DFT results

| compound | space group | functional | remark | theoretical energy gap [eV] |
|---|---|---|---|---|
| InNi2Y3 | Amm2 | DFT-PBE | - | 0.00 |
| Al2LaO6Y | Pmn2_1 | DD-r2SCANH with spin-orbit coupling | - | 7.31 |
| AlInO3 | P6_3/mmc | DFT-r2SCAN | - | 3.04 |
| ErOsSi | P4/nmm | DFT-r2SCAN | 4f levels left out | 0.00 |
| Li3Sb2Y | P-3m1 | DFT-HSE06 | - | 0.15 |
| F6K3La | P2_1/c | DFT-r2SCAN | - | 7.08 |
| BBeCsN2 | Fmmm | DFT-HSE06 | - | 3.11 |
| antifluorite dipotassium hexachloroplatinate | - | TASK | - | 2.28 |